DFT results

At the PBEsol level, the PdAu<sub>2</sub>In (1 0 0) surface (space group I-4m2) (4.1 Å slab) shows a calculated band gap of 0.00 eV.
According to HSE06, a neutral iridium-on-vanadium antisite in VIr<sub>6</sub>Rh (space group P4/mmm) (32-atom simulation cell, with respect to the elemental phases) (remark: doubtful: it includes the strain energy of another functional's geometry) has a formation energy of 2.34 eV.
According to v2-sregTM, an aluminum substitutional on silicon in TiTa<sub>2</sub>Si<sub>2</sub> (space group P4/mbm) (1 of 12 replaced) has a density of states within about 0.4 eV of the Fermi level of 0.313 states/eV per atom.
At the r2SCAN level, a chromium substitutional on iron (site 3 of 4) in Mn<sub>3</sub>Fe<sub>4</sub> (space group R3m) (6.25% Cr substitution) (remark: not the ground state; doubtful) shows a density of states within about 0.4 eV of the Fermi level of 0.872 states/eV per atom, a spin polarisation near the Fermi level of -58.29 %, a net spin moment of the cell of 82.32 μB and a largest spin moment on one atom of 3.732 μB.
At the AM05 level, La<sub>2</sub>PdCu<sub>3</sub>Al<sub>4</sub> (space group P-4m2) shows a density of states within about 0.4 eV of the Fermi level of 0.674 states/eV per atom.
At the PBEsol level, a neutral antimony-on-bismuth antisite in PtBiSb (space group P2<sub>1</sub>3) (24-site supercell) shows a density of states within about 0.4 eV of the Fermi level of 0.272 states/eV per atom.
According to OFR2, Y<sub>3</sub>SeS<sub>2</sub> (space group P-3m1) has a density of states within about 0.4 eV of the Fermi level of 0.489 states/eV per atom.
At the PBEsol level, the (101) surface of RuNi4Al5 (space group P4/mmm) (11.4 Å film) shows a work function of 4.44 eV.
According to r2SCAN, ordered Ta<sub>0.75</sub>Nb<sub>0.25</sub>Sn<sub>2</sub> (space group P422) has a volume of 22.3 Å³ per atom.
At the PET-OMat-S (machine-learned potential) level, Te substituting for Se (site 2 of 3) in HfSn3S5Se3 (space group Cm) (1 in 6) shows a substitution energy of 0.41 eV.
At the PBEsol level, a neutral missing zinc atom (site 2 of 3) in Sr<sub>2</sub>Zn<sub>4</sub>InAl<sub>3</sub> (space group P-4m2) (30-atom simulation cell, with respect to the elemental phases) (remark: doubtful) shows a formation energy of 1.22 eV.
According to HSE06, the RuIn<sub>3</sub> (1 0 0) surface (space group P4<sub>2</sub>/mnm) (10.5 Å slab) has a calculated band gap of 0.00 eV.
At the vdW-DF-cx level, RuRhZnSn (space group F-43m) shows a density of states within about 0.4 eV of the Fermi level of 0.366 states/eV per atom.
According to r2SCAN, neutral interstitial hydrogen in PtNi<sub>3</sub>Zn<sub>4</sub> (space group Pmmm) (32-site supercell) has a density of states within about 0.4 eV of the Fermi level of 0.307 states/eV per atom.
According to PET-MAD-S 1.6 (machine-learned potential), Mg<sub>3</sub>ZrTa<sub>2</sub>Zn<sub>3</sub>Sn<sub>3</sub> (space group P-1) has a bulk modulus of 85 GPa.
At the r2SCAN level, Li2BaAs2 (space group I4/mmm) shows a formation energy of -1.03 eV per atom.
At the PET-OMAD-S (machine-learned potential) level, Be<sub>2</sub>CuGaSe<sub>4</sub> (space group I-42m) shows a shear modulus (Hill average) of 39.05 GPa, a Young's modulus (Hill average) of 99.22 GPa, an elastic constant C11 of 106.0 GPa, an elastic constant C12 of 53.34 GPa, an elastic constant C13 of 55.60 GPa and an elastic constant C33 of 107.5 GPa.
At the r2SCAN level, a neutral missing aluminum atom (site 4 of 6) in Re<sub>4</sub>Al<sub>11</sub> (space group P-1) (30-site supercell) shows a density of states within about 0.4 eV of the Fermi level of 0.353 states/eV per atom.
According to AM05, the Ni<sub>2</sub>Cu<sub>2</sub>Al<sub>3</sub> (11-20) surface (space group R3m) (6.7 Å slab) (remark: doubtful: it includes the strain energy of another functional's geometry) has a surface energy of 1.75 J/m².
According to MACE-MPA-0 (machine-learned potential), Y5ScNi2Zn4 (space group C2/m) has a shear modulus (Hill average) of 31.92 GPa, a Young's modulus (Hill average) of 82.26 GPa, a highest zone-centre vibration of the computed cell of 170.4 cm⁻¹, a Poisson's ratio (Hill average) of 0.289, a longitudinal speed of sound in a polycrystal of 4.333 km/s and a transverse speed of sound in a polycrystal of 2.362 km/s.
According to HISS, the NH<sub>4</sub>At (1 1 0) surface (space group P-43m) (15.4 Å slab) has a calculated smallest direct gap of 3.543 eV.
At the r2SCAN level, a neutral Co-on-Ni antisite (site 2 of 2) in FeCo8Ni3 (space group P-31m) (36-atom cell, from the pure elements) shows a formation energy of 0.04 eV.
According to PBEsol, NbMoCuAl<sub>3</sub> (space group P6<sub>3</sub>mc) has a formation energy of -0.32 eV per atom.
At the PET-OMAD-S (machine-learned potential) level, Sc<sub>3</sub>AsSe<sub>2</sub> (space group C2/m) shows a bulk modulus of 86 GPa.
At the WC level, CaHfN2 (space group R-3m) (remark: doubtful: it includes the strain energy of another functional's geometry) shows a formation energy of -2.00 eV per atom.
At the HSE06 level, the LaRuZn (10-10) surface (space group P-62m) (12.0 Å slab) (remark: doubtful: it includes the strain energy of another functional's geometry) shows a surface energy of 1.04 J/m².
As measured, CdS0.8Te0.2 (alloy, wurtzite, P63mc) has an optical gap of 2.0 eV (film, direct allowed transition, optical transmission). According to GAM, I substituting for Te in Cd5S4Te (space group I-4m2) (1 in 5) has a calculated widest gap near the Fermi level of 0.652 eV and a calculated gap between filled and empty levels of 0.000 eV.
At the r2SCAN level, P substituting for S (next to 2 S) in NaTlS3 (space group Cm) (1 in 18) shows a net spin moment of the cell of 1 μB and a largest spin moment on one atom of 0.248 μB.
According to HSE06, an arsenic substitutional on selenium (site 5 of 5) in Mg<sub>3</sub>Cd<sub>3</sub>Se<sub>5</sub>Te (space group P3m1) (1 of 20 replaced) (remark: doubtful: it includes the strain energy of another functional's geometry) has a substitution energy of 3.06 eV.
At the HSE06 level, the Ca<sub>4</sub>BiTe<sub>2</sub>I (1 0 0) surface (space group I4/mmm) (6.3 Å slab) shows a surface energy of 0.28 J/m².
At the HSE06 level, the (010) surface of Ga3AlAs2Sb2 (space group Cm) (10.5 Å film) shows a calculated band gap of 1.14 eV.
According to r2SCAN, a tin substitutional on gallium in Ca<sub>2</sub>GaAl<sub>2</sub> (space group C2/m) (1 of 6 replaced) has a density of states within about 0.4 eV of the Fermi level of 0.391 states/eV per atom.